Simulation summary

[DFT-r2SCAN] Ba2NiGa7 (space group P-4m2): energy width ΔE of the hyperbolic window = 0.00 eV, average interband contribution to Im(ε) in the 800–2500 nm range = 33
[r²SCAN+rVV10 shifted to the HSE06 gap] NaScGe2Cl8 (space group P-1): long-wavelength index of refraction = 1.93, electronic contribution to the dielectric constant = 3.74, refractive index at 589 nm = 2.00, static electronic birefringence = 0.096, Δn at 589 nm = 0.119, Abbe no. = 20
[DFT-r2SCAN] Sc5ZrAg4 (space group P4/mmm, no. 123): Sc–Ag nearest-neighbor distance = 2.94 Å, Sc–Zr nearest-neighbor distance = 3.20 Å
[DFT-r2SCAN] Ba6Ir2In (space group Immm, no. 71): average Bader volume of Ba = 35.6 Å^3, average Bader volume of Ir = 36.2 Å^3, average Bader volume of In = 61.9 Å^3